Within a mean-field microkinetic model on RPBE//rev-vdW-DF2 (worse than guessing on published processes), thermal ALD of MoSi2 on Mo/Si-terminated tetragonal MoSi2(110) from MoCl5, then Si3H8 (doses: 10 Pa for 2 s then 100 Pa for 10 s, with 5 s purges) (remark: this model missed its lab check; some by-products' volatility is assumed; etching; that may be false, as this functional puts deposition too far uphill; the amount may depend on the film's assumed reach; etching may be this functional's error) is found to have a net growth per cycle (GPC) of Mo at 400 °C of -0.27 atoms/nm² and a net growth per cycle (GPC) of Si at 400 °C of -0.55 atoms/nm².

thermal atomic layer deposition of Mo on the (111) face of molybdenum from dicarbonyl(η5-cyclopentadienyl)nitrosylmolybdenum and then H2 (doses: 10 Pa for 2 s then 100 Pa for 10 s, with 5 s purges) was studied in a mean-field microkinetic model on RPBE//rev-vdW-DF2 (worse than guessing on published processes) (remark: this model missed its lab check; the precursor already loosens a ligand as it lands; the model has no sink for the precursor's carbon, so any that stays limits growth; no growth of Mo, with solid C favoured; that may be false, as this functional puts deposition too far uphill), where its net growth per cycle (GPC) of Mo at 100 °C equals 0.00 atoms/nm².